DFT results

| Crystal | Symmetry | Functional | Ratio of absorption cross-section to particle volume for a small sphere suspended in water at wavelengths of 400 to 700 nm [μm²/μm³] | Ratio of absorption cross-section to particle volume for a small sphere suspended in water at wavelengths of 700 to 1350 nm [μm²/μm³] |
|---|---|---|---|---|
| Y6Te3Se2S | C2/m | r2SCAN+rVV10 | 29 | 7.2 |
| BaAu4Sn6 | P-6m2 | DFT-r2SCAN | 12 | 3.0 |
| HfTi2Ag | P4/mmm | DFT-r2SCAN | 17 | 3.7 |
| GdI | R-3m | r2SCAN+rVV10 | 14 | 5.0 |
| CaPt2In7 | I4/mmm | DFT-r2SCAN | 16 | 4.0 |
| ScAg2Ga | F-43m | DFT-r2SCAN | 21 | 5.2 |
| LaNiAs2 | I-4m2 | DFT-r2SCAN | 16 | 7.8 |
| Y2ZnGa | Fm-3m | DFT-r2SCAN | 12 | 3.6 |
| Ca2Ag3Zn4 | Fmmm | DFT-r2SCAN | 18 | 2.4 |
| Sc5Ru4Cd | P4/mmm | DFT-r2SCAN | 15 | 9.4 |
| LaAu2Zn6 | P4/mmm | DFT-r2SCAN | 12 | 4.4 |
| La2Au4Zn3Al | P-4m2 | DFT-r2SCAN | 27 | 4.5 |
| Fe3Ga2 | R-3m | DFT-r2SCAN | 17 | 4.6 |
| HfMoFe4 | F-43m | DFT-r2SCAN | 11 | 3.2 |
| PdGa6 | Cmcm | DFT-r2SCAN | 7.8 | 2.0 |
| Pd5AgZn6 | Cmmm | DFT-r2SCAN | 28 | 4.2 |
| Sr2AuGa4Al3 | P-4m2 | DFT-r2SCAN | 12 | 5.7 |
| BaPd2InGa | P4/nmm | DFT-r2SCAN | 31 | 4.9 |
| Ti5Co | P6_3/mmc | DFT-r2SCAN | 13 | 4.1 |
| YRhGe | P-62m | DFT-r2SCAN | 17 | 6.2 |
| Sc2TaCo3 | Cmmm | DFT-r2SCAN | 9.7 | 6.3 |
| Sc3As2Te | I4/mmm | DFT-r2SCAN | 11 | 8.6 |
| MgPd6Te2 | P-62m | DFT-r2SCAN | 17 | 5.9 |
| Cu5Sn | C2/m | DFT-r2SCAN | 21 | 2.3 |